Calculated properties

DFT (PBEsol) run on HfZrTi₆Mn₄ (I4/mmm, tetragonal), 10 GPa finished: cell volume per atom = 14.0 A^3/atom
DFT (PBEsol) run on AgF2H (R-3m), at 4 GPa finished: mass per unit volume = 5.567 g/cc, ⟨dNN⟩ = 1.453 angstrom, smallest first-neighbour distance of fluorine = 1.136 angstrom, distance from F to its farthest first-shell neighbor = 1.136 angstrom, volumetric strain = -20.74 %
optB88-vdW run on LaRuGe₃ (I4mm, tetragonal) finished: electronic density of states near the Fermi level (within about 0.2 eV) = 0.414 states/eV per atom
r2SCAN meta-GGA run on Cr₆AlP (Pm3̄, cubic) finished: formation enthalpy = -0.05 eV per atom
TM run on Cr₂Te₂ClI (Pmm2, orthorhombic), same cell size and shape as Cr₂Se₂ClI finished: magnetization M = 1.01 μB/atom
rev-vdW-DF2 run on W2V2S5Te3 (Pm) finished: formation enthalpy = -0.65 eV per atom
DD-r²SCANH run on Zn2SiO4-V (Imma), +3% biaxial strain in the (001) plane finished: calculated minimum direct energy gap = 5.427 eV; vs measured: unstrained Zn2SiO4 (willemite, R-3): band gap 5.4 eV
HSE06 hybrid DFT run on MoW₃Rh₈ (Pm, monoclinic) (remark: doubtful: it includes the strain energy of another functional's geometry) finished: energy relative to the Cm ordering = -0.075 meV atom⁻¹
RS-DDH run on CClN (I4mm, tetragonal), 1.5 GPa finished: calculated band gap Eg = 8.78 eV
DFT (PBEsol) run on Fe₃Pt₁₂Cu (P4/mmm, tetragonal) (remark: not the ground state) finished: elastic constant C13 = 213.4 GPa, elastic constant C33 = 347.5 GPa, elastic constant C44 = 120.6 GPa, maximum local spin moment = 3.262 μB, Poisson's ratio νH in the Hill approximation = 0.336, polycrystalline longitudinal sound velocity = 4.546 km s⁻¹
DFT (PBEsol) run on PtCo₂CuRuAl₅ (Cm, monoclinic), -3% uniaxial deformation along [010] finished: cell volume per atom = 13.6 A^3/atom
OFR2 run on MoMnNi₂ (I4/mmm, tetragonal) (remark: doubtful: it includes the strain energy of another functional's geometry) finished: formation enthalpy = -0.04 eV per atom
PET-OMat-S (machine-learned potential) run on Mn7Sn (Fm-3m) (remark: without LO-TO splitting) finished: ω_max(Γ) = 308 1/cm
RPA@r²SCAN run on zinc-blende tungsten carbide finished: energy relative to the P4/nmm phase = 351.0 meV atom⁻¹
r2SCAN meta-GGA run on Pb₄SSe₃ (R3̄m, rhombohedral) finished: calculated minimum direct energy gap = 0.671 eV
DFT (PBEsol) run on CsRbMgPb (Ama2, orthorhombic), same cell size and shape as CsKMgPb (remark: doubtful: the gap is so narrow that the bands may be crossed or inverted) finished: calculated minimum direct energy gap = 0.154 eV
r2SCAN meta-GGA run on Pb₃GeS₂SeTe (I4mm, tetragonal) finished: calculated band gap Eg = 0.43 eV
SevenNet-0 (machine-learned potential) run on cubic LaAlO3 (Pm-3m), +2% biaxial strain in the (001) plane finished: E(ε) − E(0) = 8.740 meV atom⁻¹, direction-averaged in-plane stress σip (positive for tension) = 6.144 GPa
SevenNet-0 (machine-learned potential) run on Y₂RePt₃Si₄ (P4̄m2, tetragonal) (remark: without LO-TO splitting) finished: ω_max(Γ) = 373 1/cm
r2SCAN meta-GGA run on Mg₂ScPt₉ (R3̄m, rhombohedral) finished: calculated band gap Eg = 0.00 eV
rev-vdW-DF2 run on BaP2O4H4 (Ccce), +0.5% uniaxial strain along [001] finished: orientationally averaged effective hole mass (harmonic average) = 1.502 mₑ, E(ε) − E(0) = 0.010 meV atom⁻¹, uniaxial stress (tension positive) = 0.223 GPa
HSE06 hybrid DFT run on Ba₂Pd₄AuBi₃ (P4̄m2, tetragonal) finished: formation enthalpy = -0.74 eV per atom
PBEsol+SOC run on Sr2Pt (R-3m) finished: electronic density of states near the Fermi level (within about 0.2 eV) = 0.390 states/eV per atom
rev-vdW-DF2 run on TiSn₂Pt₂Se₁₀ (P3m1, trigonal), +2.4% uniaxial deformation along [11̄00] finished: E(ε) − E(0) = 4.012 meV atom⁻¹, uniaxial stress (tension positive) = 2.366 GPa
r²SCANh run on In2GeS5 (P1) finished: calculated minimum direct energy gap = 2.729 eV
DFT (PBEsol) run on FePt₆Zn (P4/mmm, tetragonal) finished: formation enthalpy = -0.27 eV per atom
r2SCAN meta-GGA run on CrNi₃As₂ (Ibam, orthorhombic) finished: formation enthalpy = -0.13 eV per atom
r2SCAN meta-GGA run on Ti₂Nb₂CrN₅ (R3̄m, rhombohedral), ordering with R3̄m symmetry, 43% of pairs unlike (remark: doubtful) finished: formation enthalpy = -1.39 eV per atom
TPSSh run on Ba₃P₂O₂S₆ (P3̄m1, trigonal) finished: calculated band gap Eg = 2.98 eV
HSE06@PBE run on Cd₅BeS₃Se₃ (P3m1, trigonal) finished: calculated band gap Eg = 1.59 eV
DFT-LDA run on ZrSn₃S₅Te₃ (P3m1, trigonal), 1 GPa finished: electronic density of states near the Fermi level (within about 0.4 eV) = 0.269 states/eV per atom
rVV10 run on Sr3Bi2Se4Te2 (R-3m) finished: formation enthalpy = -1.27 eV per atom